crystal; space group; system; theory; remark; result; experimental value
alpha-GaPO4; P3121; +2.4% biaxial strain in the (0001) plane; PBE; -; lattice strain perpendicular to the (0001) planes -1.252 %; -
lead sulphide; -; isolated sheet; HSE06@PBE; -; calculated minimum direct energy gap 2.182 eV; -
K₃Cl₂I; P-6m2; at 2 GPa; LDA; without LO-TO splitting; highest Γ-point phonon frequency 218 cm^-1; -
Y₂Sc₃N₅; C2/m; -3% uniaxial strain along [100]; PBEsol; -; "lattice parameter along the a axis 10.53 Å; lattice constant b 3.299 Å; length of lattice vector c 8.031 Å; density ρ 5.199 g/cm^3; average nearest-neighbor distance ⟨dNN⟩ 2.237 Å; minimum distance from Y to its nearest neighbors 2.310 Å"; -
Zr₂PtNiSn₂; R3m; -; PBE; -; CBM effective mass 0.85 m₀; -
Al5PAs4; R3m; -; PBE; -; calculated band gap 1.43 eV; -
ordered NbW₀.₅Mo₀.₅; Pmm2; -1% biaxial strain in the (001) plane; PBE; -; calculated band gap 0.00 eV; -
BAlAsSb; R3m; -; LDA; -; CBM effective mass 0.33 m₀; -
HfSn₂S₅Se; -; isolated sheet; PBEsol; doubtful; ionization potential (IP) 6.30 eV; -
CoNiRh₄S₈; F-43m; -; PW91; -; "density of states N(E) averaged over approximately EF ± 0.4 eV 0.617 states/eV per atom; spin polarisation in the vicinity of the Fermi level 0.30 %; maximum atom-resolved spin moment 0.823 μB"; -
titanium monosilicide; Cmmm; +3.38% shear strain between [010] and [001]; PET-OMAD-S (machine-learned potential); -; frequency of the lowest Γ-point optical mode (negative values denote imaginary frequencies) 188.4 cm^-1; -
HAlO2; Pmn21; -; PBE+D3(BJ); -; E_f -2.36 eV/atom; HAlO2 (boehmite, Cmcm): formation enthalpy -990.4 kJ/mol (298.15 K)
PtIn4; Im-3m; -; RPBE; -; E_f -0.10 eV/atom; -
ScTeCl; -; isolated sheet, +2% uniaxial strain along a shortest lattice vector; LDA; -; ionization potential (IP) 7.00 eV; -
bismuth monoselenide; P2₁/c; -; vdW-DF-C09; -; calculated band gap 0.00 eV; -
In₅AlP₆; P-4m2; at 6 GPa; GLLB-SC; -; CBM effective mass 0.19 m₀; -
Mn₂Fe₃O₈; Cmce; -; PBE+U; -; maximum atom-resolved spin moment 4.250 μB; -
ordered SnS₀.₂Te₀.₈; I4/mmm; -; LDA; -; calculated band gap 0.00 eV; -
CdZn₅Se₃Te₃; P3m1; -; Stillinger-Weber (force field); -; bulk modulus 68 GPa; -
Ga₂NCl; P-6m2; -; LDA; -; calculated band gap 0.32 eV; -
SnSi2CGe2; Imm2; +1.6% uniaxial strain along [010]; LDA; -; "lattice parameter along the a axis 3.767 Å; lattice constant b 11.31 Å; length of lattice vector c 5.285 Å; density ρ 4.901 g/cm^3; average nearest-neighbor distance ⟨dNN⟩ 2.106 Å; minimum distance from C to its nearest neighbors 1.882 Å"; -
Hg₂AsCl; R3m; -; PBE+D3(BJ); -; E_f -0.14 eV/atom; -
GaSnB₂; R-3m; at 7.5 GPa; PBE; -; "density of states N(E) averaged over approximately EF ± 0.2 eV 0.375 states/eV per atom; Fermi-surface average of vF 11.74 10⁵ m/s"; -
Sr₂ZrNbO₆; P4/mmm; at 2 GPa; PBE; -; density of states N(E) averaged over approximately EF ± 0.2 eV 0.226 states/eV per atom; -